formula	system	theory	remark	greatest depth of the He (below the host's highest atom, negative above it) [Å]	closest approach of the projectile to any W atom [Å]	greatest recoil energy of any of the slab's W atoms [eV]
bare W(100)	one impact of a neutral 8 eV He atom, incident along the normal, on a line that passes 1.86 Å from W at the top and 1.99 Å from W at the top, slab at 0 K	r2SCAN molecular dynamics	one trajectory, not a mean	0.66	1.46	0.31